{"compound": "O atom in an interstitial position near the boundary between monoclinic HfO₂(001) and amorphous SiO₂", "system": "z = 0.1 Å into a-SiO₂ (z = 0 at interface 2), nearest bonded atoms 2 Si at q = 0 and 2 Si at q = -2", "method": "TASK", "remark": "one site in one model; a metastable level in HSE06; the defect moves or rebonds away from this site; its depth differs with its charge; the same calculation in HSE06 missed its lab check", "transition level above valence band of monoclinic HfO2 (0/-1) [eV]": 1.04}